## FeB-type manganese monoboride (No. 62), +1% biaxial strain in the (100) plane
PBEsol results
min. optical phonon freq. at Γ (imag. as negative): 238.6 1/cm

## ZrCu4Al (F-43m)
PBEsol results
min. optical phonon freq. at Γ (imag. as negative): 90.41 1/cm
electron-phonon mass enhancement parameter λ: 0.442
electron mean free path at 300 K: 3.958 nm